First-principles data

[HSE06] BiNiTeO6 (P-31c): maximum absolute site-projected moment within Ni spheres = 1.20 Bohr magnetons, maximum absolute site-projected moment within O spheres = 0.10 Bohr magnetons
[HSE06] TlMgFe2Cl8 (P-1): maximum absolute site-projected moment within Fe spheres = 4.05 Bohr magnetons, maximum absolute site-projected moment within Cl spheres = 0.22 Bohr magnetons
[HSE06] AgPdF6 (P-1): maximum absolute site-projected moment within Ag spheres = 0.64 Bohr magnetons
[HSE06] KMgFe2Cl8 (C2/m): maximum absolute site-projected moment within Fe spheres = 4.07 Bohr magnetons, maximum absolute site-projected moment within Cl spheres = 0.20 Bohr magnetons
[HSE06] Ag2CdF6 (P-1): maximum absolute site-projected moment within Ag spheres = 0.62 Bohr magnetons, maximum absolute site-projected moment within F spheres = 0.11 Bohr magnetons
[HSE06] NaCoCl4 (P-1): maximum absolute site-projected moment within Co spheres = 3.02 Bohr magnetons, maximum absolute site-projected moment within Cl spheres = 0.18 Bohr magnetons
[HSE06] Sr2ZnPtO6 (I4/m): maximum absolute site-projected moment within Pt spheres = 0.74 Bohr magnetons, maximum absolute site-projected moment within O spheres = 0.18 Bohr magnetons
[HSE06] Li3Cu2PtO6 (C2/m): maximum absolute site-projected moment within Cu spheres = 1.00 Bohr magnetons, maximum absolute site-projected moment within O spheres = 0.24 Bohr magnetons
[HSE06] Sr2InSnO6 (P2_1/c): maximum absolute site-projected moment within O spheres = 0.24 Bohr magnetons
[HSE06] Cs3HfF8 (I-42m): maximum absolute site-projected moment within F spheres = 0.23 Bohr magnetons
[HSE06] Cu6InO8 (Fm-3m): maximum absolute site-projected moment within Cu spheres = 0.71 Bohr magnetons, maximum absolute site-projected moment within O spheres = 0.18 Bohr magnetons
[HSE06] BiGeTeO6 (P-31c): maximum absolute site-projected moment within Te spheres = 0.14 Bohr magnetons, maximum absolute site-projected moment within O spheres = 0.11 Bohr magnetons
[HSE06] Ac3NiAl2O9 (P-3m1): maximum absolute site-projected moment within Ni spheres = 1.08 Bohr magnetons
[HSE06] Rb4AgZn3F12 (Im-3m): maximum absolute site-projected moment within Ag spheres = 0.65 Bohr magnetons
[HSE06] Sr2CoO4 (Pmmn): maximum absolute site-projected moment within Co spheres = 2.80 Bohr magnetons, maximum absolute site-projected moment within O spheres = 0.18 Bohr magnetons
[HSE06] Ba3AcIr2O9 (P6_3/mmc): maximum absolute site-projected moment within Ir spheres = 0.61 Bohr magnetons, maximum absolute site-projected moment within O spheres = 0.12 Bohr magnetons